Computed values

ωB97M-V//ωB97X-D3(BJ) gives the vapor-phase oxidative addition (OA) step Ru(CH2CHCH2)2 + SiH2Cl2 → RuH(CH2CHCH2)2(SiHCl2) (remark: this method missed its lab check on activation energies) an enthalpy of the singlet transition state for step 2 of 2 relative to the separated reactants at 298 K of -149.1 kJ mol⁻¹.
r2SCAN-D4//ωB97X-D3(BJ) predicts that the bimolecular gas-phase addition step BH3 + MoO2Br2 → MoH(O)(BH2O)Br2 (remark: not checked against measurements) has an enthalpy of the singlet transition state for step 2 of 2 relative to the separated reactants at 298 K of -59.0 kJ mol⁻¹.
ωB97M-V//ωB97X-D3(BJ) predicts that Hf(CH3O)4 + AlH3 → HfH(CH3O)3 + AlH2(CH3O) (gas-phase ligand exchange) (remark: not checked against measurements) has an enthalpy of the singlet transition state for step 2 of 2 relative to the separated reactants at 298 K of -81.5 kJ mol⁻¹.
ωB97M-V//ωB97X-D3(BJ) predicts that the gas-phase reaction SiCl(CH3)3 + Si(NH2)4 → Si(CH3)3(NH2) + SiCl(NH2)3 (second reactant: a molecular model of an amino group; surface modeled: silicon nitride) (remark: not checked against measurements) has an enthalpy of the singlet transition state for step 2 of 2 relative to the separated reactants at 298 K of 68.4 kJ mol⁻¹.
r2SCAN-D4//ωB97X-D3(BJ) gives the gas-phase ligand exchange Mo(N(CH3)2)4 + BH3 → MoH(N(CH3)2)3 + BH2N(CH3)2 (remark: not checked against measurements) an enthalpy of the transition state at 298 K relative to the separated reactants for step 2 of 2 on the triplet pathway of -113.9 kJ mol⁻¹.
r2SCAN-D4//ωB97X-D3(BJ) gives the gas-phase oxygen atom transfer reaction Co(CO)2(NO) + N2O → CoO(CO)2(NO) + N2 (remark: the same calculation in ωB97M-V missed its lab check on activation energies; spin-contaminated; a lower saddle may exist; one step's saddle wasn't found in DFT) an enthalpy of the transition state at 298 K relative to the separated reactants for step 1 of 2 on the triplet pathway of 118.9 kJ mol⁻¹.
PBE0-D3(BJ)//ωB97X-D3(BJ) predicts that the gas-phase ligand exchange Ir(acac)(cod) + Si2H6 → IrH(cod) + CH3C(O)CHC(CH3)OSiH2SiH3 (acac: acetylacetonate, cod: 1,5-cyclooctadiene) (remark: not checked against measurements) has an enthalpy of the singlet transition state for step 2 of 2 relative to the separated reactants at 298 K of 70.6 kJ mol⁻¹.
r2SCAN-D4//ωB97X-D3(BJ) predicts that the gas-phase ligand exchange Ir(acac)(CO)2 + AlI3 → IrI(CO)2 + Al(acac)I2 (acac: acetylacetonate) (remark: not checked against measurements; one step's saddle wasn't found in DFT) has an enthalpy of the singlet transition state for step 1 of 2 relative to the separated reactants at 298 K of -74.2 kJ mol⁻¹.
PBE0-D3(BJ)//ωB97X-D3(BJ) gives the gas-phase reaction Hf(CH3O)(MeCp)2(CH3) + cyclo[NHSiH2NHSiH2] → Hf(NHSiH2NHSiH2OCH3)(MeCp)2(CH3) (second reactant: a molecular model of a silazane ring of two Si; surface modeled: silicon nitride) (remark: not checked against measurements; a structure keeps a stray imaginary mode) an enthalpy of the singlet transition state for step 1 of 2 relative to the separated reactants at 298 K of -9.9 kJ mol⁻¹.
r2SCAN-D4//ωB97X-D3(BJ) gives the gas-phase ligand exchange Rh(CH2CHCH2)(CO)2 + AlH3 → RhH(CO)2 + AlH2(CH2CHCH2) (remark: not checked against measurements) an enthalpy of the singlet transition state for step 1 of 2 relative to the separated reactants at 298 K of -75.3 kJ mol⁻¹.
r2SCAN-D4//ωB97X-D3(BJ) predicts that the gas-phase ligand exchange MoOCl4 + AlI3 → MoOCl3I + AlClI2 (remark: not checked against measurements; the saddle lies below the separated products; part of the path wasn't followed, so the barrier may be higher) has an enthalpy barrier at 298 K for the singlet channel relative to the free reactants of -33.7 kJ mol⁻¹.
PW6B95-D3(BJ)//ωB97X-D3(BJ) gives the gas-phase silylation RhCl(CO)2 + Si2Cl6 → Rh(SiCl3)(CO)2 + SiCl4 (remark: not checked against measurements) an enthalpy of the singlet transition state for step 1 of 2 relative to the separated reactants at 298 K of -21.3 kJ mol⁻¹.
PBE0-D3(BJ)//ωB97X-D3(BJ) predicts that the gas-phase reaction HN(CH3)2 + Si(OCH3)(OSiH3)3 → CH3OH + Si(OSiH3)3(N(CH3)2) (second reactant: a molecular model of a methoxy group; surface modeled: silica) (remark: not checked against measurements) has an enthalpy of the singlet transition state for step 1 of 2 relative to the separated reactants at 298 K of 81.0 kJ mol⁻¹.
PBE0-D3(BJ)//ωB97X-D3(BJ) gives the gas-phase oxidative addition PtCl2(CO) + SiH4 → PtH(SiH3)Cl2(CO) (remark: the same calculation in ωB97M-V missed its lab check on activation energies; part of the path wasn't followed, so the barrier may be higher) an enthalpy of the singlet transition state for step 2 of 2 relative to the separated reactants at 298 K of -94.4 kJ mol⁻¹.
PW6B95-D3(BJ)//ωB97X-D3(BJ) gives the gas-phase ligand exchange MoF6 + BCl3 → MoClF5 + BCl2F (remark: not checked against measurements) an enthalpy of the singlet transition state for step 2 of 2 relative to the separated reactants at 298 K of 33.6 kJ mol⁻¹.
r2SCAN-D4//ωB97X-D3(BJ) predicts that the gas-phase ligand exchange Ir(acac)(CO)2 + Al(CH3)2Cl → IrCl(CO)2 + Al(acac)(CH3)2 (acac: acetylacetonate) (remark: not checked against measurements) has an enthalpy of the singlet transition state for step 2 of 2 relative to the separated reactants at 298 K of -77.4 kJ mol⁻¹.
r2SCAN-D4//ωB97X-D3(BJ) gives IrF6 + BCl3 → IrClF5 + BCl2F (gas-phase ligand exchange) (remark: not checked against measurements; strong spin-orbit coupling is left out) a transition-state enthalpy at 298 K (relative to the separated reactants, quartet path, step 2 of 2) of 106.7 kJ/mol.
ωB97M-V//ωB97X-D3(BJ) gives the gas-phase oxidative addition Mo(CH2CHCH2)Cp(CO) + H2 → MoH2(CH2CHCH2)Cp(CO) (remark: this method missed its lab check on activation energies) an enthalpy of the singlet transition state for step 2 of 2 relative to the separated reactants at 298 K of -79.6 kJ mol⁻¹.
PBE0-D3(BJ)//ωB97X-D3(BJ) predicts that MoOCl4 + Al(CH3)3 → MoO(CH3)Cl3 + Al(CH3)2Cl (gas-phase ligand exchange) (remark: not checked against measurements) has an enthalpy of the singlet transition state for step 1 of 2 relative to the separated reactants at 298 K of -43.4 kJ mol⁻¹.
ωB97M-V//ωB97X-D3(BJ) gives the gas-phase ligand exchange MoHCp(CO)3 + AlH3 → MoH2(CO)3 + AlH2Cp (remark: not checked against measurements) an enthalpy of the singlet transition state for step 1 of 2 relative to the separated reactants at 298 K of 79.7 kJ mol⁻¹.
r2SCAN-D4//ωB97X-D3(BJ) gives the gas-phase ligand exchange Rh(Me-amd)(CO)2 + BH3 → RhH(CO)2 + BH2N(C(CH3)(NCH3))(CH3) (Me-amd: N,N'-dimethylacetamidinate) (remark: not checked against measurements) an enthalpy of the singlet transition state for step 2 of 2 relative to the separated reactants at 298 K of -114.4 kJ mol⁻¹.
ωB97M-V//ωB97X-D3(BJ) predicts that the gas-phase silylation Rh(acac)(cod) + SiH4 → Rh(SiH3)(cod) + Hacac (Hacac: acetylacetone (enol), acac: acetylacetonate, cod: 1,5-cyclooctadiene) (remark: not checked against measurements) has an enthalpy of the singlet transition state for step 2 of 2 relative to the separated reactants at 298 K of 104.8 kJ mol⁻¹.
r2SCAN-D4//ωB97X-D3(BJ) predicts that the vapor-phase oxidative addition (OA) step Co(CO)2(NO) + Si2H6 → Co(SiH3)2(CO)2(NO) (remark: the same calculation in ωB97M-V missed its lab check on activation energies; spin-contaminated) has an enthalpy of the singlet transition state for step 2 of 2 relative to the separated reactants at 298 K of -54.8 kJ mol⁻¹.
r2SCAN-D4//ωB97X-D3(BJ) predicts that the gas-phase reaction SiCl(CH3)3 + Si(NH2)(OSiH3)3 → Si(CH3)3(NH2) + SiCl(OSiH3)3 (second reactant: a molecular model of an amino group on oxide; surface modeled: silicon oxynitride) (remark: not checked against measurements) has an enthalpy of the singlet transition state for step 2 of 2 relative to the separated reactants at 298 K of 37.9 kJ mol⁻¹.
ωB97M-V//ωB97X-D3(BJ) predicts that the gas-phase ligand exchange Rh(CH2CHCHCH2)Cp + Al(CH3)3 → Rh(CH2CHCHCH2)(CH3) + Al(CH3)2Cp (remark: not checked against measurements) has an enthalpy of the singlet transition state for step 1 of 2 relative to the separated reactants at 298 K of 60.3 kJ mol⁻¹.
ωB97M-V//ωB97X-D3(BJ) predicts that NbCl5 + Al(C2H5)3 → Nb(C2H5)Cl4 + Al(C2H5)2Cl (gas-phase ligand exchange) (remark: not checked against measurements) has an enthalpy of the singlet transition state for step 2 of 2 relative to the separated reactants at 298 K of -81.5 kJ mol⁻¹.
PW6B95-D3(BJ)//ωB97X-D3(BJ) predicts that the gas-phase ligand exchange Ru(Me-amd)2(CO)2 + BH3 → RuH(Me-amd)(CO)2 + BH2N(C(CH3)(NCH3))(CH3) (Me-amd: N,N'-dimethylacetamidinate) (remark: not checked against measurements) has an enthalpy of the singlet transition state for step 1 of 2 relative to the separated reactants at 298 K of -87.5 kJ mol⁻¹.
ωB97M-V//ωB97X-D3(BJ) gives the gas-phase silylation Pt(CH3)2(cod) + SiH4 → Pt(SiH3)(CH3)(cod) + CH4 (cod: 1,5-cyclooctadiene) (remark: not checked against measurements) an enthalpy of the singlet transition state for step 1 of 2 relative to the separated reactants at 298 K of 57.5 kJ mol⁻¹.
PBE0-D3(BJ)//ωB97X-D3(BJ) predicts that the gas-phase ligand exchange Ir(EtCp)(chd) + AlH3 → IrH(chd) + AlH2(EtCp) (chd: 1,3-cyclohexadiene) (remark: not checked against measurements) has an enthalpy of the singlet transition state for step 1 of 2 relative to the separated reactants at 298 K of 27.5 kJ mol⁻¹.
PBE0-D3(BJ)//ωB97X-D3(BJ) gives the gas-phase oxidative addition Pt(PF3)3 + H2 → PtH2(PF3)3 (remark: the same calculation in ωB97M-V missed its lab check on activation energies; part of the path wasn't followed, so the barrier may be higher) an enthalpy of the singlet transition state for step 2 of 2 relative to the separated reactants at 298 K of 17.1 kJ mol⁻¹.
ωB97M-V//ωB97X-D3(BJ) predicts that the gas-phase oxidative addition MoCl4 + N2H4 → Mo(NH2)2Cl4 (remark: this method missed its lab check on activation energies) has an enthalpy of the transition state at 298 K relative to the separated reactants for step 2 of 2 on the triplet pathway of 63.8 kJ mol⁻¹.
r2SCAN-D4//ωB97X-D3(BJ) gives the reaction of MoO2I2 with N2H4 to form MoO2(NH2NH)I and HI in the gas phase (remark: the same calculation in ωB97M-V missed its lab check on activation energies) an enthalpy of the singlet transition state for step 1 of 2 relative to the separated reactants at 298 K of -12.9 kJ mol⁻¹.